Formula  Method  Remark  Result
film of trigonal GaPO4(0001) on tetragonal CdAs2(100), coincidence cell 2  r²SCAN+rVV10  -  ideal work of separation 1.44 J/m^2; closest atomic contact across the interface 2.14 angstrom; interface dipole 0.531 eV
film of hexagonal Mg(0001) on hexagonal Pd2Si(11-21)  r²SCAN+rVV10  -  ideal work of separation 2.32 J/m^2; closest atomic contact across the interface 2.51 angstrom; contact potential difference Φ(Mg) − Φ(Pd2Si) -1.21 eV
Pnma GeS(001) on R3m GeTe(11-20)  r²SCAN+rVV10  -  ideal work of separation 0.331 J/m^2; closest atomic contact across the interface 2.64 angstrom; interface dipole 0.0735 eV
film of orthorhombic Sr2PdO3(001) on cubic GaAs(111)B  r²SCAN+rVV10  -  ideal work of separation 1.04 J/m^2; closest atomic contact across the interface 1.82 angstrom; interface dipole -2.00 eV
film of hexagonal WC(10-10) on rock-salt KH(100)  r²SCAN+rVV10  this method failed a lab check: work of separation  ideal work of separation 0.416 J/m^2
film of orthorhombic HfTe5(021) on fcc Cu(100), coincidence cell 2  r²SCAN+rVV10  -  ideal work of separation 1.26 J/m^2; closest atomic contact across the interface 2.51 angstrom; contact potential difference Φ(HfTe5) − Φ(Cu) 0.0299 eV
film of cubic LiZn(100) on cubic TiN(100)  r²SCAN+rVV10  -  ideal work of separation 1.96 J/m^2; closest atomic contact across the interface 1.96 angstrom; contact potential difference Φ(LiZn) − Φ(TiN) 0.574 eV
film of cubic GaN(111)A on trigonal SrMg2N2(0001), coincidence cell 2  r²SCAN+rVV10  -  ideal work of separation 2.33 J/m^2; closest atomic contact across the interface 2.10 angstrom; interface dipole 1.54 eV
film of β-Mg2Si(111) on rhombohedral BaTiO3(11-20)  r²SCAN+rVV10  -  ideal work of separation 1.13 J/m^2; closest atomic contact across the interface 1.92 angstrom; interface dipole -0.0189 eV
film of tetragonal La2O2Te(102) on cubic CaS(100)  r²SCAN+rVV10  -  ideal work of separation 0.795 J/m^2; closest atomic contact across the interface 2.33 angstrom; interface dipole -0.365 eV
Im-3m Na(100) on I41/amd Mo2N(001)  r²SCAN+rVV10  -  ideal work of separation 1.14 J/m^2; closest atomic contact across the interface 2.56 angstrom; contact potential difference Φ(Na) − Φ(Mo2N) -1.06 eV
P6/mmm YB2(10-11) on Fd-3m MgCu2(100)  r²SCAN+rVV10  -  ideal work of separation 2.88 J/m^2; closest atomic contact across the interface 2.14 angstrom; contact potential difference Φ(YB2) − Φ(MgCu2) -1.03 eV
film of rhombohedral BaTiO3(11-20) on cubic ZnGa2O4(110)  r²SCAN+rVV10  -  ideal work of separation 2.48 J/m^2; closest atomic contact across the interface 1.88 angstrom; interface dipole -1.26 eV
film of hexagonal CdS(10-10) on cubic PbS(100), coincidence cell 3  r²SCAN+rVV10  -  ideal work of separation 0.457 J/m^2; closest atomic contact across the interface 2.65 angstrom; interface dipole 0.836 eV
film of cubic CaO(100) on cubic AlP(100)  r²SCAN+rVV10  -  ideal work of separation 1.40 J/m^2; closest atomic contact across the interface 1.80 angstrom; interface dipole -3.16 eV
film of cubic SrO(100) on monoclinic SrGeO3(100), coincidence cell 2  r²SCAN+rVV10  -  ideal work of separation 0.560 J/m^2; closest atomic contact across the interface 2.32 angstrom; interface dipole 0.487 eV
film of tetragonal WSi2(001) on cubic MgAu(100), coincidence cell 3  r²SCAN+rVV10  -  ideal work of separation 2.56 J/m^2; closest atomic contact across the interface 2.35 angstrom; contact potential difference Φ(WSi2) − Φ(MgAu) -0.234 eV
film of cubic CdTe(110) on hexagonal BaAgSb(10-12)  r²SCAN+rVV10  -  ideal work of separation 0.873 J/m^2; closest atomic contact across the interface 2.79 angstrom; interface dipole 1.18 eV
film of B2 TbMg(100) on tetragonal WO3(001)  r²SCAN+rVV10  this method failed a lab check: work of separation  ideal work of separation 4.60 J/m^2
I4/mmm In(001) on I4/mmm ZrH2(112)  r²SCAN+rVV10  -  ideal work of separation 1.60 J/m^2; closest atomic contact across the interface 2.83 angstrom; contact potential difference Φ(In) − Φ(ZrH2) 0.842 eV
Fm-3m Pd(111) on P42/mnm MgSb2O6(001)  r²SCAN+rVV10  this method failed a lab check: work of separation  ideal work of separation 2.21 J/m^2
film of α-Al(111) on AuCu3-type TmIn3(111)  r²SCAN+rVV10  -  ideal work of separation 1.50 J/m^2; closest atomic contact across the interface 2.78 angstrom; contact potential difference Φ(Al) − Φ(TmIn3) -0.0662 eV
film of cubic Ca(110) on trigonal Si3N4(10-10)  r²SCAN+rVV10  this method failed a lab check: work of separation  ideal work of separation 3.21 J/m^2
film of tetragonal Zr2Si(211) on hexagonal CdSe(10-10)  r²SCAN+rVV10  this method failed a lab check: work of separation  ideal work of separation 1.63 J/m^2
film of orthorhombic FeAl6(100) on tetragonal TaMoN(001)  r²SCAN+rVV10  -  ideal work of separation 1.89 J/m^2; closest atomic contact across the interface 1.96 angstrom; contact potential difference Φ(FeAl6) − Φ(TaMoN) 1.22 eV
Pt(001) coating on LiF(001) (rock salt structure)  r²SCAN+rVV10  this method failed a lab check: a work of adhesion's change between two substrates  ideal work of separation 0.470 J/m^2; W_adh (upper limit 2 × metal surface energy) 0.470 J/m^2; contact angle (CA) 144 degrees
Fm-3m Pt(111) on Pm-3m YZn(111)  r²SCAN+rVV10  -  ideal work of separation 4.73 J/m^2; closest atomic contact across the interface 2.50 angstrom; contact potential difference Φ(Pt) − Φ(YZn) 3.29 eV
film of hexagonal AlN(11-20) on rhombohedral Sb2Te3(0001)  r²SCAN+rVV10  -  ideal work of separation 0.467 J/m^2; closest atomic contact across the interface 2.87 angstrom; interface dipole 0.447 eV
film of L21 Co2FeGa(111) on α-GaGeTe(0001)  r²SCAN+rVV10  this method failed a lab check: work of separation  ideal work of separation 1.28 J/m^2
Im-3m Na(110) on P-3m1 TiSe2(0001), fit 2  r²SCAN+rVV10  -  ideal work of separation 1.25 J/m^2; closest atomic contact across the interface 2.70 angstrom; contact potential difference Φ(Na) − Φ(TiSe2) -2.64 eV
I4/mmm NbGa3(101) on P6422 TaSi2(10-11)  r²SCAN+rVV10  -  ideal work of separation 2.97 J/m^2; closest atomic contact across the interface 2.41 angstrom; contact potential difference Φ(NbGa3) − Φ(TaSi2) -0.108 eV
film of cubic ZrN(100) on tetragonal MoSi2(110), coincidence cell 3  r²SCAN+rVV10  -  ideal work of separation 2.23 J/m^2; closest atomic contact across the interface 2.71 angstrom; contact potential difference Φ(ZrN) − Φ(MoSi2) -2.01 eV